First-principles data

According to PBEsol on r2SCAN geometries, an P atom dissolved interstitially in amorphous Cu$_{50}$Ta$_{50}$ (relaxed from the largest voids, mean over sites) (remark: not checked against measurements; a learned potential made the glass; some hops end in hardly any well; other atoms move most in some hops) has an E$_{sol}$(TS) of the lowest-barrier hop, ref. bulk P of -0.55 eV.
According to RPBE on r2SCAN geometries, an Na atom dissolved interstitially in amorphous Ta$_2$N (relaxed from the largest voids, mean over sites) (remark: the same calculation in r2SCAN missed its lab check; a learned potential made the glass; the glass settled further at some sites; a lower path may be missing; an estimate, as the glass settled further at some sites; single hops understate the barrier to diffusion) has an E$_{sol}$(TS) of the lowest-barrier hop, ref. bulk Na of 4.12 eV.
According to RPBE on r2SCAN geometries, an Sb atom dissolved interstitially in amorphous Ru$_{46}$W$_{28}$N$_{26}$ (relaxed from the largest voids, mean over sites) (remark: the same calculation in r2SCAN missed its lab check; a learned potential made the glass; an estimate, as the glass settled further at some sites; single hops understate the barrier to diffusion) has an E$_{sol}$(TS) of the lowest-barrier hop, ref. bulk Sb of 2.46 eV.
According to PBEsol on r2SCAN geometries, an Rh atom dissolved interstitially in amorphous Ru$_{46}$W$_{28}$N$_{26}$ (relaxed from the largest voids, mean over sites) (remark: the same calculation in r2SCAN missed its lab check; a learned potential made the glass; the glass settled further at some sites; an estimate, as the glass settled further at some sites; single hops understate the barrier to diffusion) has an E$_{sol}$(TS) of the lowest-barrier hop, ref. bulk Rh of 1.83 eV.